Computed values

- low-density amorphous structure of InGaZnO₄ at 4.75 grams per cubic centimetre, O atom (neighbours Ga at 1.84 Å (which has 4 O), Ga at 1.89 Å (4 O), Ga at 1.92 Å (4 O)), quenched structure 7, no defects, broadening of 1 eV, energy axis shifted so the ZnO peak matches experiment: r2SCAN with half a core hole (remark: such values missed their lab check; a learned potential made the glass) oxygen K-edge XAS onset (0.25 Mb cross-section threshold) 533.07 eV, normalized first moment of the O K-edge XAS spectrum over 528–548 eV 539.12 eV, O K-edge absorption peak energy (single peak) 538.0 eV